Simulation summary

compound & system & functional & remark & thermodynamic threshold (T = 0 K) [eV] \\
\hline
the gas-phase dissociative ionization e⁻ + WO2(OH) → WO2⁺ + OH + 2 e⁻ & - & PBE0-D3(BJ)//ωB97X-D3(BJ) & not checked against measurements & 13.99 \\
gas-phase dissociative ionization e⁻ + LaCl2(SMe) → LaCl2 + SMe⁺ + 2 e⁻ & - & r²SCAN-D4//ωB97X-D3(BJ) & not checked against measurements & 12.70 \\
electron-impact ion-pair formation from gas-phase CF$_{3}$CF$_{2}$CH$_{3}$ producing C$_{2}$F$_{5}$⁻ and CH$_{3}$⁺ & parent molecule: 1,1,1,2,2-pentafluoropropane & ωB97M-V//ωB97X-D3(BJ) & not checked against measurements & 12.07 \\
electron-impact cracking of TaCl$_{2}$Br gas to TaCl$_{2}$⁺ + Br + 2e⁻ & - & r²SCAN-D4//ωB97X-D3(BJ) & not checked against measurements; a ground state's spin is unsure & 11.85 \\
gas-phase dissociative ionization e⁻ + AlH(OSiMe3) → AlH⁺ + OSiMe3 + 2 e⁻ & - & B2GP-PLYP-D3(BJ)//ωB97X-D3(BJ) & not checked against measurements & 12.52 \\
the gas-phase dissociative electron attachment e⁻ + CF3CH=CF2 → CF3CHCF + F⁻ & parent molecule: 1,1,3,3,3-pentafluoropropene & r²SCAN-D4//ωB97X-D3(BJ) & not checked against measurements & 2.09 \\
AlH⁻ formation through loss of neutral SH in DEA to gaseous AlH(SH) & - & CCSD(T)//ωB97X-D3(BJ) & not checked against measurements & 2.38 \\
gas-phase ion-pair formation e⁻ + Si(vinyl)F → Si(vinyl)⁺ + F⁻ + e⁻ & - & ωB97M-V//ωB97X-D3(BJ) & not checked against measurements & 9.58 \\
the gas-phase dissociative ionization e⁻ + CFI2 → CI2⁺ + F + 2 e⁻ & - & ωB97M-V//ωB97X-D3(BJ) & not checked against measurements & 12.56 \\
the gas-phase dissociative electron attachment e⁻ + VO(NH2)2 → VO(NH2)⁻ + NH2 & - & PBE0-D3(BJ)//ωB97X-D3(BJ) & not checked against measurements & 2.68 \\
gas-phase ion-pair formation e⁻ + Pd(PMe3) → Pd⁻ + PMe3⁺ + e⁻ & - & PBE0-D3(BJ)//ωB97X-D3(BJ) & not checked against measurements & 9.11 \\
gas-phase dissociative electron attachment e⁻ + HfH(NMe2)2 → Hf(NMe2)2⁻ + H & - & r²SCAN-D4//ωB97X-D3(BJ) & not checked against measurements & 3.08 \\
electron-impact dissociative attachment of LaF$_{2}$ gas forming LaF and F⁻ & - & PBE0-D3(BJ)//ωB97X-D3(BJ) & not checked against measurements & 3.31 \\
electron-attachment-induced fragmentation of vapor-phase TeHCl into TeCl⁻ and neutral H & - & CCSD(T)//ωB97X-D3(BJ) & not checked against measurements & 0.25 \\
Cl⁻ + RhF⁺ ion-pair channel of gas-phase RhFCl under electron impact & - & r²SCAN-D4//ωB97X-D3(BJ) & not checked against measurements & 9.20 \\
EI fragmentation MnCl(CO) + e⁻ → [CO]⁺ + MnCl + 2e⁻ (gas phase) & - & CCSD(T)//ωB97X-D3(BJ) & not checked against measurements; spin-contaminated & 14.38 \\
gas-phase dissociative electron attachment e⁻ + HfCp2 → HfCp + Cp⁻ & - & ωB97M-V//ωB97X-D3(BJ) & not checked against measurements; a ground state's spin is unsure & 2.73 \\
gas-phase dissociative electron attachment e⁻ + InMe2(acac) → InMe(acac)⁻ + CH3 & acac: acetylacetonato & r²SCAN-D4//ωB97X-D3(BJ) & not checked against measurements & 1.09 \\
the gas-phase dissociative electron attachment e⁻ + NbEtF4 → NbEtF3⁻ + F & - & B2GP-PLYP-D3(BJ)//ωB97X-D3(BJ) & not checked against measurements; a ground state's spin is unsure & 4.43 \\
F⁻ + HfHF⁺ ion-pair channel of gas-phase HfHF$_{2}$ under electron impact & - & ωB97M-V//ωB97X-D3(BJ) & not checked against measurements & 10.84 \\
SiH$_{3}$⁻ formation through loss of neutral NCO in DEA to gaseous SiH$_{3}$(NCO) & - & B2GP-PLYP-D3(BJ)//ωB97X-D3(BJ) & not checked against measurements & 3.82 \\
electron-impact cracking of OCH$_{3}$ gas to HCHO⁺ + H + 2e⁻ & parent molecule: methoxy radical & ωB97M-V//ωB97X-D3(BJ) & not checked against measurements & 11.69 \\
gas-phase dissociative ionization e⁻ + Te(vinyl) → Te + C2H3⁺ + 2 e⁻ & - & r²SCAN-D4//ωB97X-D3(BJ) & not checked against measurements & 11.33 \\
the gas-phase dissociative ionization e⁻ + TaO2(OH) → TaO2 + OH⁺ + 2 e⁻ & - & PBE0-D3(BJ)//ωB97X-D3(BJ) & not checked against measurements & 17.76 \\